Simulation summary

Ag6SbPSe6 (R3) | r2SCAN meta-GGA | volume 24.4 Å³ per atom
Cu3Mo13 (Amm2) | r2SCAN meta-GGA | volume 15.0 Å³ per atom
phenacite-type Ge3N4, under biaxial strain of +1% in the (11-20) plane | r2SCAN meta-GGA | volume 12.5 Å³ per atom
CsCl-type CoSi, under biaxial strain of -3% in the (001) plane | DFT (PBEsol) | volume 10.4 Å³ per atom